Simulation summary

[scalar-relativistic ωB97M-V] Co + Tc system (two neutral atoms in free space), pair energy minus the sum of the isolated-atom energies, lowest state found (remark: not checked against measurements): V(r = 0.25 Å) = 11726.7 eV, V(r = 0.3 Å) = 7526.2 eV, V(r = 0.35 Å) = 5045.6 eV, V(r = 0.4 Å) = 3509.3 eV, V(r = 0.45 Å) = 2499.4 eV, V(r = 0.5 Å) = 1829.3 eV
[r2SCAN-D4//ωB97X-D3(BJ)] Al–H2O bond cleavage in gas-phase Al(OH2) (remark: not checked against measurements; a structure keeps a stray imaginary mode; the neutral has a lower form): dissociation energy at 0 K = 0.36 eV
[harmonic transition-state theory on rev-vdW-DF2] (CH3)2NNH2* dissociation to CH3N(CH2)NH2* + H* on CH2CHCHCH2/Mo(110) with 1.8 CH2CHCHCH2 species/nm², cell cross-section 1.12 nm^2 (remark: this method missed its lab check on clean surfaces' barriers; may be too fast, as any rise to the separated fragments isn't counted): log10 k_fwd (s⁻¹) at 200 °C = 10.4, log10 k_fwd (s⁻¹) at 300 °C = 10.8, log10 k_fwd (s⁻¹) at 400 °C = 11.1
[rev-vdW-DF2//r2SCAN+rVV10] H-terminated Si(001)-(2×1) with rebonded SB steps, reaction H* + H* → H2(g) (recombinative desorption) at two neighbouring rebonded atoms at a step's foot (Ge-H and Ge-H), periodic surface cell, 4.73 nm² (remark: not checked against measurements): E_rxn to fully separated products = 1.50 eV
[BEEF-vdW on rescaled rev-vdW-DF2 geometries] outward diffusion of H at the Ir(100) surface, 1.7 H atoms/nm², from its most stable site 2.15 to 4.3 Å deep to that up to 2.15 Å deep (remark: the real surface reconstructs, unlike this one): overall electronic energy barrier (w/o ZPVE) = 0.40 eV
[r2SCAN+rVV10//rev-vdW-DF2] CCHCHCHC adsorbed on Ni(111) (remark: the same calculation in rev-vdW-DF2 missed its lab check): formation energy referenced to gas-phase CH4 and H2 = 5.95 eV
[HSE06 ΔSCF on r2SCAN+rVV10 geometries] GaAs(110) with one OH on each surface Ga atom and one H on each surface As atom, C atom (in C6H18HfN3; bonded to 3 H and N; one of 6 alike) of the adsorbed product of the step O-H* + Hf(NMe2)4 → O-Hf(NMe2)3* + HNMe2, adsorbed at an areal density of 0.74/nm² (remark: not checked against measurements; the surface is metastable, as it has a lower form; the product may have lower forms): C 1s BE shift from C attached to 3 H and one N in TDMAHf vapor = -0.88 eV
[PBE0-D3(BJ)/SMD//B3LYP-D4 with no outer waters] aqueous conversion of [ZrF(OH)(H2O)6]²⁺ (dodecahedral, singlet) to [ZrF(OH)(H2O)5]²⁺ (pentagonal bipyramidal, singlet), balanced with H2O(l) (remark: not checked against measurements): standard Gibbs free energy change at 25 °C = -15.5 kJ/mol